Calculated properties

Calculations on Heusler MgNi2In [Fm-3m] with r2SCAN meta-GGA yield a lattice constant a of 6.118 Å, a density of 7.441 g/cm³ and a mean distance to the nearest neighbour of 2.649 Å. In the lab, MgNi2In (Fm-3m) shows a = 6.167 Å (Cu2MnAl type).
Calculations on the potassium hafnium niobium oxide K2HfNbO6 [No. 225] with r2SCAN meta-GGA yield a lattice constant a of 8.145 Å, a density of 5.478 g/cm³ and a mean distance to the nearest neighbour of 2.177 Å.
With HSE06 hybrid DFT, we obtain for Ca2HfZrGe2O10 [No. 2] (remark: doubtful: two programs disagree under PBEsol) a lattice constant a of 5.601 Å and a lattice constant b of 5.769 Å.
Calculations on the Ba-Ni compound BaNi3 [No. 166] (uniaxial strain ε = -1% along [0001]) with r2SCAN meta-GGA yield a lattice constant a of 4.087 Å, a lattice constant c of 15.79 Å, a density of 6.836 g/cm³, a mean distance to the nearest neighbour of 2.488 Å, a shortest distance from Ba to its first shell of neighbours of 2.845 Å and a longest distance from Ba to its first shell of neighbours of 2.845 Å.
Calculations on the Au-Pt-Zn compound AuPt2Zn [No. 119] (-3% (001) biaxial strain) with r2SCAN meta-GGA yield a lattice constant a of 3.896 Å, a lattice constant c of 8.016 Å, a density of 17.81 g/cm³, a mean distance to the nearest neighbour of 2.755 Å, a shortest distance from Zn to its first shell of neighbours of 2.755 Å and a longest distance from Zn to its first shell of neighbours of 2.795 Å.
With r2SCAN meta-GGA, we obtain for the Au-Cu compound Au3Cu5 [No. 65] (+2.4% (001) biaxial strain) a lattice constant a of 7.654 Å, a lattice constant b of 7.907 Å, a lattice constant c of 3.694 Å, a density of 13.50 g/cm³, a mean distance to the nearest neighbour of 2.643 Å and a shortest distance from Cu to its first shell of neighbours of 2.620 Å.
Calculations on the Fe-Pt-Ni compound FePt2Ni [No. 123] (-0.5% (001) biaxial strain) with r2SCAN meta-GGA yield a lattice constant a of 3.835 Å, a lattice constant c of 3.662 Å, a density of 15.56 g/cm³, a mean distance to the nearest neighbour of 2.651 Å, a shortest distance from Fe to its first shell of neighbours of 2.651 Å and a longest distance from Fe to its first shell of neighbours of 2.712 Å. As measured, unstrained FePt2Ni (ferronickelplatinum, P4/mmm) has a = 3.871, c = 3.635 Å and a density of 15.39 g/cm³.
With r2SCAN meta-GGA, we obtain for the cesium potassium bromide CsK2Br3 [No. 71] (at 4 GPa) a lattice constant a of 4.447 Å, a lattice constant b of 6.524 Å, a lattice constant c of 13.99 Å, a density of 3.689 g/cm³, a mean distance to the nearest neighbour of 3.134 Å and a shortest distance from Br to its first shell of neighbours of 3.092 Å.